1. Ta2W2Mo (R-3m), (0001) surface, 13.7 Å film: EAM (force field) specific surface energy 2.99 J/m^2